First-principles data

At the HSE06 level, Mn substituting for Ni in HfNbNiSi2 (space group C2/m) (1 in 6) shows a density of states within about 0.4 eV of the Fermi energy of 0.352 states/eV per atom.

At the PBEsol level, neutral W(Ir) in orthorhombic Nb6WIr intermetallic (space group No. 38) (32-atom supercell) shows a density of states within about 0.4 eV of the Fermi energy of 0.770 states/eV per atom.

At the r²SCAN+SOC level, W(Ta) in D022 TaAl3 (on 1 of 9 sublattice sites) shows a density of states within about 0.4 eV of the Fermi energy of 0.178 states/eV per atom.

At the r²SCAN+D3(BJ) level, neutral Zr(Te) (site 4 of 7) in trigonal ordered Hf0.25Zr0.75S0.25Te1.75 (space group No. 156) (48-atom supercell) shows a density of states within about 0.4 eV of the Fermi energy of 0.368 states/eV per atom.

At the BEEF-vdW level, neutral V(Ga) (site 1 of 3) in tetragonal Sr2PtZn3Ga4 intermetallic (space group No. 115) (30-atom supercell) shows a density of states within about 0.4 eV of the Fermi energy of 0.448 states/eV per atom.

According to SG4, hexagonal Sc3RuGa2Zn3 intermetallic (space group No. 189) has a density of states within about 0.4 eV of the Fermi energy of 0.781 states/eV per atom.

At the PBEsol level, neutral Au(Ge) (site 2 of 3) in tetragonal calcium iridium gold germanide Ca2Ir3AuGe4 (space group No. 115) (30-atom supercell) (remark: doubtful: the average over energy may be far from the value at the Fermi level itself, and can even change the other way) shows a density of states within about 0.4 eV of the Fermi energy of 0.564 states/eV per atom.

At the PBEsol level, a neutral Ru vacancy in PrRu2Ge2 (space group I4/mmm) (25-atom cell) shows a density of states within about 0.4 eV of the Fermi energy of 1.580 states/eV per atom, a degree of spin polarisation around EF of 63.02 %, a total spin magnetic moment of the cell of 10.44 μB and a max. atomic spin moment ms of 2.044 μB.

According to HSE06, neutral V(Pd) in orthorhombic Sr3Pd intermetallic (space group No. 63) (24-atom supercell) has a density of states within about 0.4 eV of the Fermi energy of 0.638 states/eV per atom.

According to r2SCAN, Ru2Co2PtAl5 (space group P4mm) has a density of states within about 0.4 eV of the Fermi energy of 0.415 states/eV per atom, a degree of spin polarisation around EF of 1.99 % and a max. atomic spin moment ms of 0.649 μB.

At the r2SCAN level, Sn(Nb) (site 2 of 2) in rhombohedral titanium tungsten niobium carbide Ti2WNb2C5 (space group No. 160) (on 1 of 8 sublattice sites) (remark: doubtful: the cells may differ in a second way, such as a distortion that only some of them made, so their differences needn't come from the stated change) shows a density of states within about 0.4 eV of the Fermi energy of 0.296 states/eV per atom.

At the WC level, Re(Mo) (site 3 of 4) in cubic Nb3Mo13 intermetallic (space group No. 221) (on 1 of 26 sublattice sites) shows a density of states within about 0.4 eV of the Fermi energy of 0.522 states/eV per atom.

According to PBEsol, Ir2Cu2S5O (space group P1) has a density of states within about 0.4 eV of the Fermi energy of 0.533 states/eV per atom.

According to optB88-vdW, trigonal barium vanadium oxide Ba5V5O14 (space group No. 164) has a density of states within about 0.4 eV of the Fermi energy of 0.398 states/eV per atom, a degree of spin polarisation around EF of 42.11 % and a max. atomic spin moment ms of 1.759 μB.

At the PBEsol level, Ge substituting for Al (next to 4 Ag and 8 Al) in Ag6Al5 (space group Cm) (1 in 15) shows a density of states within about 0.4 eV of the Fermi energy of 0.317 states/eV per atom.

At the r2SCAN level, Sr(Ca) (13-fold site) in tetragonal calcium indium oxide Ca4In2O (space group No. 141) (on 1 of 16 sublattice sites) shows a density of states within about 0.4 eV of the Fermi energy of 0.296 states/eV per atom.

According to HSE06, Ga substituting for Ge (site 2 of 3) in Ca2Cu3AlGe4 (space group P-4m2) (5% Ga) has a density of states within about 0.4 eV of the Fermi energy of 0.213 states/eV per atom.

At the TM level, In(Al) in trigonal YCuAl intermetallic (space group No. 157) (on 1 of 9 sublattice sites) shows a density of states within about 0.4 eV of the Fermi energy of 0.579 states/eV per atom.

At the r2SCAN level, Sr3Zr2RuO9 (space group P4/mmm) shows a density of states within about 0.4 eV of the Fermi energy of 0.134 states/eV per atom and a degree of spin polarisation around EF of -82.09 %.

According to PBEsol+D3(BJ), Si(P) (site 2 of 2) in rhombohedral B7N5P2 (space group No. 160) (x_Si = 25%) (remark: doubtful: the result may owe much to the strain of another method's geometry) has a density of states within about 0.4 eV of the Fermi energy of 0.078 states/eV per atom.

According to HSE06, a neutral Nb vacancy in HfTa2NbC4 (space group Pmm2) (32-atom cell) (remark: doubtful) has a density of states within about 0.4 eV of the Fermi energy of 0.206 states/eV per atom.

According to MS-PBEl, tetragonal BaIr4In6 intermetallic (space group No. 121) has a density of states within about 0.4 eV of the Fermi energy of 0.672 states/eV per atom.

According to MGGAC, neutral P(Rh) (14-fold site) in tetragonal scandium rhodium phosphide Sc2Rh5P2 (space group No. 123) (36-atom supercell) has a density of states within about 0.4 eV of the Fermi energy of 0.411 states/eV per atom.

According to HSE06, Ag(Pt) (10-fold site) in triclinic platinum aluminum silicide Pt8Al2Si (space group No. 2) (on 1 of 24 sublattice sites) has a density of states within about 0.4 eV of the Fermi energy of 0.295 states/eV per atom.